First-principles data

Crystal & System & Method & Remark & Energy released on binding 2 free F atoms, for E$_{F}$ = E$_{VBM}$ of amorphous InGaZnO$_{4}$ [eV] & Passivation energy gain relative to 2 free F atoms (positive = bound), for a midgap Fermi level in a-InGaZnO$_{4}$ [eV] \\
\hline
V_O + 2 F near the amorphous SiO$_{2}$/amorphous InGaZnO$_{4}$ interface, model 2 & d$_{int}$ = 1.7 Å (in a-SiO$_{2}$, from interface #1) & HSE06 & one site in one model; includes a wider rearrangement of the stack; not checked against measurements & 7.08 & 9.70 \\